Simulation summary

crystal, case, functional, remark, minimum bond distance r_min(Hf–O) [Å], d_max(Hf–O) [Å], substrate–adsorbate bond distance d(Hf–N) [Å]
clean m-HfO2(001), "surface Hf atom (bonded to 5 O, and to N of the adsorbate; 0.8 Å below the adsorbate-free surface's top heavy atom) beside intact adsorbed HNMe2, coverage 0.95 per nm²", r2SCAN+rVV10, "the surface is metastable, as it has a lower form", 1.98, 2.40, 2.33